Calculated properties

[optB88-vdW] TiNi3Si4 [Pm], neutral Ti vacancy, 32-atom cell: DOS near E_F (about ±0.4 eV) = 0.537 states/eV per atom
[PBEsol] Zr3B4 [Immm], neutral Zr vacancy (12-fold site), 35-atom cell: DOS near E_F (about ±0.4 eV) = 0.505 states/eV per atom